We ran HLE17 on a barium dopant on a lanthanum site (Ba_La) (7-fold site) in monoclinic La₂SiO₅ (site fraction 1/8) and found that its net spin moment of the cell is 1 μB and its largest spin moment on one atom is 0.672 μB.
When a cadmium dopant on a lutetium site (Cd_Lu) in Sr₂LuBiO₆ in C2/m, #12 (site fraction 1/4) is calculated with r²SCAN, the net spin moment of the cell is 0.976 μB and the largest spin moment on one atom is 0.109 μB.
When a fluorine dopant on an oxygen site (F_O) (site 2 of 2) in a sheet of MoO₂Cl₂ (site fraction 1/8) is calculated with N12, the net spin moment of the cell is 1 μB and the largest spin moment on one atom is 0.366 μB.
We ran r²SCAN on a rhenium dopant on a manganese site (Re_Mn) in pyrochlore Sc₂Mn₂O₇ (site fraction 1/8) and found that its net spin moment of the cell is 24 μB and its largest spin moment on one atom is 2.771 μB.
When an antimony dopant on a zinc site (Sb_Zn) in Rb₃ZnH₅ in I4/mcm, #140 (site fraction 1/4) is calculated with SOGGA, the net spin moment of the cell is 1.002 μB and the largest spin moment on one atom is 0.184 μB.
When a tellurium dopant on a bromine site (Te_Br) (23-fold site) in Sr₇H₁₂Br₂ in P6̄, #174 (site fraction 1/4) is calculated with r2SCAN+rVV10, the net spin moment of the cell is 1 μB and the largest spin moment on one atom is 0.429 μB.
We ran r²SCAN on a nitrogen dopant on an oxygen site (N_O) (3-fold site) in Rb₂H₂SeO₂Cl₄ in Cmc2₁, #36 (site fraction 1/8) and found that its net spin moment of the cell is 1 μB.
When a neutral barium vacancy defect (Vac_Ba) in BaCuCrTe₃ in P2₁/m, #11 (supercell of 24 atoms) is calculated with PBEsol (remark: doubtful: the moment doesn't fit the electron count, so bands are partly filled on this k-mesh), the net spin moment of the cell is 11.12 μB and the largest spin moment on one atom is 3.058 μB.
When a gallium dopant on a magnesium site (Ga_Mg) in MgO in Fm3̄m, #225 (site fraction 1/16) is calculated with vdW-DF-C09 (remark: doubtful: the moment doesn't fit the electron count, so bands are partly filled on this k-mesh), the net spin moment of the cell is 0.593 μB and the largest spin moment on one atom is 0.206 μB.
We ran r²SCAN on a gold dopant on a palladium site (Au_Pd) in CoPt₂Pd in P4/mmm, #123 (site fraction 1/8) (remark: doubtful) and found that its net spin moment of the cell is 24.38 μB.
When a tin dopant on a phosphorus site (Sn_P) in CsMg₄PAs₂ in P4/mmm, #123 (site fraction 1/4) is calculated with r²SCAN, the net spin moment of the cell is 1 μB and the largest spin moment on one atom is 0.191 μB.
We ran r2SCAN+rVV10 on Lu substituting for W in 2H-WSe2 in P63/mmc (1 in 8) (remark: doubtful: the moment doesn't fit the electron count, so bands are partly filled on this k-mesh) and found that its net spin moment of the cell is 2.135 μB and its largest spin moment on one atom is 0.402 μB.
We ran PBE0-1/3 on Na substituting for Zn in rock-salt ZnO in Fm-3m (1 in 27) (remark: doubtful) and found that its net spin moment of the cell is 1 μB.
When a chlorine dopant on an oxygen site (Cl_O) (site 1 of 2) in Mg₂FeTaO₆ in R3, #146 (4.17% Cl-doped) is calculated with r²SCAN (remark: not the ground state), the net spin moment of the cell is 19 μB and the largest spin moment on one atom is 3.952 μB.
When a bismuth dopant on a tellurium site (Bi_Te) (site 1 of 2) in CsRbAg₂ZrTe₄ in P2, #3 (site fraction 1/16) is calculated with LDA, the net spin moment of the cell is 0.984 μB and the largest spin moment on one atom is 0.631 μB.
When a neutral arsenic vacancy defect (Vac_As) in Ga₃P₂As in P6₃mc, #186 (supercell of 36 atoms) is calculated with PBEsol (remark: doubtful), the net spin moment of the cell is 0.500 μB and the largest spin moment on one atom is 0.052 μB.
We ran PBEsol on a neutral O vacancy (next to 1 Cr) in Ba2CaCr2O6 in I4/mmm (44-atom cell) (remark: doubtful: the moment doesn't fit the electron count, so bands are partly filled on this k-mesh) and found that its net spin moment of the cell is 23.79 μB and its largest spin moment on one atom is 2.395 μB.
We ran RS-DDH on the neutral indium self-interstitial (Inᵢ) in MoZnInF₆ in P312, #149 (supercell of 27 atoms) (remark: doubtful) and found that its net spin moment of the cell is 8 μB.
When an antimony dopant on a tin site (Sb_Sn) in Mg₄HfSnO₈ in F4̄3m, #216 (site fraction 1/4) is calculated with r²SCAN, the net spin moment of the cell is 1 μB and the largest spin moment on one atom is 0.144 μB.
We ran BEEF-vdW on a niobium dopant on a germanium site (Nb_Ge) in Ga₂GeO₅ in Pnnm, #58 (site fraction 1/4) (remark: doubtful: the moment doesn't fit the electron count, so bands are partly filled on this k-mesh) and found that its net spin moment of the cell is 0.893 μB and its largest spin moment on one atom is 0.610 μB.
When Fe substituting for Te (site 3 of 3) in α-As2Te3 in C2/m (1 in 18) is calculated with rVV10 (remark: doubtful: the moment doesn't fit the electron count, so bands are partly filled on this k-mesh), the net spin moment of the cell is 1.25 μB and the largest spin moment on one atom is 1.522 μB.
When a zirconium dopant on a vanadium site (Zr_V) (site 2 of 2) in Ag₂V₄O₁₁ in P1̄, #2 (site fraction 1/8) is calculated with PBEsol (remark: doubtful: it relaxed to a cell whose proportions differ from the given one's by over 8%), the net spin moment of the cell is 1 μB and the largest spin moment on one atom is 0.330 μB.
We ran r²SCAN on a gallium dopant on a tantalum site (Ga_Ta) in cubic double perovskite Sr₂AlTaO₆ (site fraction 1/4) (remark: doubtful) and found that its net spin moment of the cell is 2 μB.
We ran PBEsol on a neutral H vacancy (site 2 of 2) in BaH4P2O8 in Pccn (60-atom cell) (remark: doubtful: the cell isn't fully relaxed) and found that its net spin moment of the cell is 1 μB and its largest spin moment on one atom is 0.409 μB.
We ran r²SCAN on a bismuth dopant on a selenium site (Bi_Se) in MgCd₂S₂Se in Imm2, #44 (site fraction 1/5) and found that its net spin moment of the cell is 1 μB and its largest spin moment on one atom is 0.291 μB.
We ran PBEsol on a zirconium dopant on an yttrium site (Zr_Y) in YGe₂TaO₈ in I4̄m2, #119 (site fraction 1/4) (remark: doubtful) and found that its net spin moment of the cell is 0.337 μB and its largest spin moment on one atom is 0.061 μB.
We ran PBEsol on Ag substituting for In in InGaZnO4 in R3m (1 in 4) and found that its net spin moment of the cell is 2 μB and its largest spin moment on one atom is 0.712 μB.
When Ta substituting for In in wurtzite InAs in P63mc (12.5% Ta) is calculated with PBEsol (remark: doubtful), the net spin moment of the cell is 0.139 μB and the largest spin moment on one atom is 0.055 μB.
We ran HSE06 on a chromium dopant on a rhodium site (Cr_Rh) in L12 TaRh₃ (site fraction 1/24) (remark: doubtful) and found that its net spin moment of the cell is 2.151 μB.
We ran optB88-vdW on a tantalum dopant on a magnesium site (Ta_Mg) in antifluorite Mg₂Ge in Fm3̄m, #225 (site fraction 1/32) (remark: doubtful: the moment doesn't fit the electron count, so bands are partly filled on this k-mesh) and found that its net spin moment of the cell is 1.308 μB and its largest spin moment on one atom is 0.502 μB.
When a neutral copper vacancy defect (Vac_Cu) in Ba₃Mg₂Cu₂Sb₄ in P3̄m1, #164 (supercell of 44 atoms) is calculated with HSE06 (remark: doubtful), the net spin moment of the cell is 0.000 μB and the largest spin moment on one atom is 0.000 μB.
When a neutral N interstitial in Sr3LaFe4O12 in Im-3m (40-atom cell) is calculated with HSEsol (remark: doubtful), the net spin moment of the cell is 33 μB.